{"formula": "I4122 CdAs2(100) on Immm CsS(101)", "xc": "r²SCAN+rVV10 with HSE06 band edges", "valence band offset of CdAs₂ with respect to CsS [eV]": 0.897, "conduction band offset of CdAs₂ with respect to CsS [eV]": -0.897}
{"formula": "F-43m GaP(111)B on Fm-3m RaF2(111)", "xc": "r²SCAN+rVV10 with HSE06 band edges", "valence band offset of GaP with respect to RaF₂ [eV]": 2.86, "conduction band offset of GaP with respect to RaF₂ [eV]": -2.73}
{"formula": "rhombohedral MgTiO₃ (10-14)/tetragonal CuBSe₂ (110) junction", "xc": "r²SCAN+rVV10 with HSE06 band edges", "valence band offset of MgTiO₃ with respect to CuBSe₂ [eV]": -3.36, "conduction band offset of MgTiO₃ with respect to CuBSe₂ [eV]": -0.440}
{"formula": "orthorhombic Ag₂GeS₃ (100)/tetragonal HfO₂ (101) junction", "xc": "r²SCAN+rVV10 with HSE06 band edges", "valence band offset of Ag₂GeS₃ with respect to HfO₂ [eV]": 1.89, "conduction band offset of Ag₂GeS₃ with respect to HfO₂ [eV]": -2.79}
{"formula": "I-42d ZnSnP2(110) on Fm-3m NaCl(110), fit 2", "xc": "r²SCAN+rVV10 with HSE06 band edges", "valence band offset of ZnSnP₂ with respect to NaCl [eV]": 3.50, "conduction band offset of ZnSnP₂ with respect to NaCl [eV]": -1.47}
{"formula": "P4/nmm SrHBr(001) on Pnnm RuSb2(101)", "xc": "r²SCAN+rVV10 with HSE06 band edges", "valence band offset of SrHBr with respect to RuSb₂ [eV]": -2.37, "conduction band offset of SrHBr with respect to RuSb₂ [eV]": 1.88}
{"formula": "tetragonal PbTiO₃ (100)/tetragonal AlGaAs₂ (100) [zincblende (110)] junction, lattice match 2", "xc": "r²SCAN+rVV10 with HSE06 band edges", "valence band offset of PbTiO₃ with respect to AlGaAs₂ [eV]": -1.85, "conduction band offset of PbTiO₃ with respect to AlGaAs₂ [eV]": -0.745}
{"formula": "rhombohedral B₆O (10-11)/tetragonal Si₃Ge (210) [diamond structure (310)] junction", "xc": "r²SCAN+rVV10 with HSE06 band edges", "valence band offset of B₆O with respect to Si₃Ge [eV]": -1.25, "conduction band offset of B₆O with respect to Si₃Ge [eV]": 0.733}
{"formula": "cubic K₂O (111)/GaSe (0001) [P6₃/mmc] junction", "xc": "r²SCAN+rVV10 with HSE06 band edges", "valence band offset of K₂O with respect to GaSe [eV]": 0.977, "conduction band offset of K₂O with respect to GaSe [eV]": 2.40}
{"formula": "trigonal Ge₂Sb₂Te₅ (0001)/hexagonal InN (0001)A junction", "xc": "r²SCAN+rVV10 with HSE06 band edges", "valence band offset of Ge₂Sb₂Te₅ with respect to InN [eV]": 1.53, "conduction band offset of Ge₂Sb₂Te₅ with respect to InN [eV]": 1.18}
{"formula": "cubic BaS (100)/hexagonal InGaO₃ (10-12) junction", "xc": "r²SCAN+rVV10 with HSE06 band edges", "valence band offset of BaS with respect to InGaO₃ [eV]": 2.31, "conduction band offset of BaS with respect to InGaO₃ [eV]": 2.08}
{"formula": "cubic CdS (110)/tetragonal CuGaSe₂ (101) junction", "xc": "r²SCAN+rVV10 with HSE06 band edges", "valence band offset of CdS with respect to CuGaSe₂ [eV]": -0.816, "conduction band offset of CdS with respect to CuGaSe₂ [eV]": -0.0697, "experiment": "the interface of CdS with CuGaSe2: valence band offset = 0.9 eV (in size, core-level XPS)"}
{"formula": "cubic Na₂Se (111)/hexagonal MoSe₂ (0001) junction", "xc": "r²SCAN+rVV10 with HSE06 band edges", "valence band offset of Na₂Se with respect to MoSe₂ [eV]": 0.0538, "conduction band offset of Na₂Se with respect to MoSe₂ [eV]": 1.60}
{"formula": "cubic ZnSe (100)/cubic LiH (100) junction", "xc": "r²SCAN+rVV10 with HSE06 band edges", "valence band offset of ZnSe with respect to LiH [eV]": 0.767, "conduction band offset of ZnSe with respect to LiH [eV]": -0.854}
{"formula": "cubic AlP (110)/cubic Ca₂Ta₂O₇ (110) junction", "xc": "r²SCAN+rVV10 with HSE06 band edges", "valence band offset of AlP with respect to Ca₂Ta₂O₇ [eV]": 1.58, "conduction band offset of AlP with respect to Ca₂Ta₂O₇ [eV]": 0.136}
{"formula": "orthorhombic BiGaO₃ (001)/cubic CaO (100) junction", "xc": "r²SCAN+rVV10 with HSE06 band edges", "valence band offset of BiGaO₃ with respect to CaO [eV]": 0.0240, "conduction band offset of BiGaO₃ with respect to CaO [eV]": -2.35}
{"formula": "tetragonal HfGeO₄ (103)/trigonal CaCd₂Sb₂ (10-11) junction", "xc": "r²SCAN+rVV10 with HSE06 band edges", "valence band offset of HfGeO₄ with respect to CaCd₂Sb₂ [eV]": -3.34, "conduction band offset of HfGeO₄ with respect to CaCd₂Sb₂ [eV]": 2.32}
{"formula": "orthorhombic GeF₂ (011)/tetragonal NiF₂ (100) junction", "xc": "r²SCAN+rVV10 with HSE06 band edges", "valence band offset of GeF₂ with respect to NiF₂ [eV]": 1.58, "conduction band offset of GeF₂ with respect to NiF₂ [eV]": 0.735}
{"formula": "cubic CeO₂ (111)/monoclinic Gd₃BiO₃ (20-1) junction", "xc": "r²SCAN+rVV10 with HSE06 band edges", "remark": "4f levels left out", "valence band offset of CeO₂ with respect to Gd₃BiO₃ [eV]": -3.30, "conduction band offset of CeO₂ with respect to Gd₃BiO₃ [eV]": -0.444}
{"formula": "orthorhombic GeSe (100)/cubic PbTe (100) junction", "xc": "r²SCAN+rVV10 with HSE06 band edges", "valence band offset of GeSe with respect to PbTe [eV]": 0.0914, "conduction band offset of GeSe with respect to PbTe [eV]": 1.04}
{"formula": "monoclinic PrCuS₂ (001)/tetragonal CuAlS₂ (101) junction", "xc": "r²SCAN+rVV10 with HSE06 band edges", "remark": "4f levels left out", "valence band offset of PrCuS₂ with respect to CuAlS₂ [eV]": 0.236, "conduction band offset of PrCuS₂ with respect to CuAlS₂ [eV]": -0.842}
{"formula": "hexagonal Li₃P (0001)/hexagonal InN (0001)A junction", "xc": "r²SCAN+rVV10 with HSE06 band edges", "valence band offset of Li₃P with respect to InN [eV]": 0.966, "conduction band offset of Li₃P with respect to InN [eV]": 1.57}
{"formula": "cubic CdS (110)/orthorhombic LiC (112) junction", "xc": "r²SCAN+rVV10 with HSE06 band edges", "valence band offset of CdS with respect to LiC [eV]": 1.25, "conduction band offset of CdS with respect to LiC [eV]": -1.28}
{"formula": "Fm-3m AgCl(100) on P-62m SrP(10-10)", "xc": "r²SCAN+rVV10 with HSE06 band edges", "valence band offset of AgCl with respect to SrP [eV]": -1.21, "conduction band offset of AgCl with respect to SrP [eV]": 0.0173}
{"formula": "cubic K₃AuO (110)/cubic BaTe (100) junction", "xc": "r²SCAN+rVV10 with HSE06 band edges", "valence band offset of K₃AuO with respect to BaTe [eV]": -1.20, "conduction band offset of K₃AuO with respect to BaTe [eV]": -1.83}
{"formula": "P-4m2 CdZnTe2(001) [zincblende (100)] on P212121 As2O5(100)", "xc": "r²SCAN+rVV10 with HSE06 band edges", "valence band offset of CdZnTe₂ with respect to As₂O₅ [eV]": 3.48, "conduction band offset of CdZnTe₂ with respect to As₂O₅ [eV]": 1.22}
{"formula": "orthorhombic SiSe₂ (110)/hexagonal MgMoN₂ (10-12) junction", "xc": "r²SCAN+rVV10 with HSE06 band edges", "valence band offset of SiSe₂ with respect to MgMoN₂ [eV]": -2.17, "conduction band offset of SiSe₂ with respect to MgMoN₂ [eV]": -0.788}
{"formula": "Fm-3m PbSe(100) on Pm-3m PbTiO3(100)", "xc": "r²SCAN+rVV10 with HSE06 band edges", "valence band offset of PbSe with respect to PbTiO₃ [eV]": 1.76, "conduction band offset of PbSe with respect to PbTiO₃ [eV]": -0.634}
{"formula": "cubic K₂O (111)/cubic Si (110) junction, lattice match 2", "xc": "r²SCAN+rVV10 with HSE06 band edges", "valence band offset of K₂O with respect to Si [eV]": -0.137, "conduction band offset of K₂O with respect to Si [eV]": 1.96}
{"formula": "cubic BAs (110)/rhombohedral AgInO₂ (01-12) junction", "xc": "r²SCAN+rVV10 with HSE06 band edges", "valence band offset of BAs with respect to AgInO₂ [eV]": 1.41, "conduction band offset of BAs with respect to AgInO₂ [eV]": 1.55}
{"formula": "cubic Ag₃PO₄ (100)/cubic BaSnO₃ (100) junction, lattice match 2", "xc": "r²SCAN+rVV10 with HSE06 band edges", "valence band offset of Ag₃PO₄ with respect to BaSnO₃ [eV]": 0.816, "conduction band offset of Ag₃PO₄ with respect to BaSnO₃ [eV]": 0.000989}
{"formula": "InSe (0001) [P-6m2]/cubic ThO₂ (111) junction", "xc": "r²SCAN+rVV10 with HSE06 band edges", "valence band offset of InSe with respect to ThO₂ [eV]": 1.03, "conduction band offset of InSe with respect to ThO₂ [eV]": -3.90}